Computed values

formula	symmetry	case	functional	E_vac − E_CBM [eV]
Gd2Si2O7	P21/c	(001) surface, ending in O over O and GdO2, from the bulk band edges	DFT-r2SCAN	2.32
skutterudite Co2Ge3S3	-	(11-20) facet, Ge2S2 termination above Co4Ge2S2, from the bulk band edges	DFT-HSE06	3.76
Ba3(BO3)2	R-3c	(01-12) surface, ending in O over Ba, from the bulk band edges	DFT-r2SCAN	-0.16
PtAsP	P213	(210) surface, ending in P over P and 2 Pt, from the bulk band edges	DFT-HSE06	4.39
Cu2NiO3	Pmmn	(100) surface, ending in Cu2NiO3 over Cu2NiO3, from the bulk band edges	DFT-HSE06	2.42
orthorhombic Ba5Si2N6	P212121, #19	(021) facet, 2 Ba termination above Ba, N, N and 2 Ba, from the bulk band edges	DFT-r2SCAN	0.27
rhombohedral ordered CdTe0.5Se0.5	R3m, #160	(01-18) facet, Cd2TeSe termination above Cd2TeSe, from the bulk band edges	r2SCAN+rVV10	4.87
cubic ordered Mg0.75Cd0.25Se	P-43m, #215	(210) facet, a half layer of MgCd termination above 2 Se, from the bulk band edges	DFT-HSE06	3.78